First-principles data

| formula | theory | d(Mo–N) at the transition state for the bond being cleaved [Å] | ν‡ (magnitude of the imaginary frequency, fixed slab) [1/cm] | q_Bader(ads) at the TS [e] | change in forward activation energy on including zero-point energy [eV] |
|---|---|---|---|---|---|
| reaction Mo(N(CH3)2)3(NH)* → Mo(N(CH3)2)2(NH)* + N(CH3)2* on Mo/N-terminated β-Mo2N(001) | rev-vdW-DF2 | 3.28 | 123 | -0.95 | -0.06 |